First-principles data

compound; symmetry; functional; elastic shear modulus [GPa]; modulus of elasticity [GPa]
Mn1 N3 V5; No. 8; r2SCAN meta-GGA; 137; 344
Ni3Pt4; R3; r2SCAN meta-GGA; 67; 182
Ba2 Hf2 O9 Ta1 Tl1; No. 164; r2SCAN meta-GGA; 106; 266
C5 Nb4 Ta2; No. 12; r2SCAN meta-GGA; 172; 422
Cl6 Fe1 W1; No. 8; r2SCAN+U+rVV10; 7; 19
As2 Ba2 Mn2 Se6 Te6 Zn11; No. 115; r2SCAN+rVV10; 27; 70
Co1 Ge1 Pd1; No. 63; DFT (PBEsol); 48; 133
Li1 Mn1 Si1; No. 129; r2SCAN meta-GGA; 31; 80
As1 In4 Sb3; No. 215; r2SCAN+rVV10; 23; 60
Al1 Fe2 Si1; No. 4; r2SCAN meta-GGA; 100; 250
FeIn2Te4; Cm; r2SCAN meta-GGA; 14; 34
CrSBr; P-3m1; r2SCAN+rVV10; 21; 53